Calculated properties

## Bi3Sb (Fm-3m)
revPBE results
remark: doubtful: it includes the strain energy of another functional's geometry
energy of mixing from Sb and Bi in the Im-3m structure: 2.312 meV/atom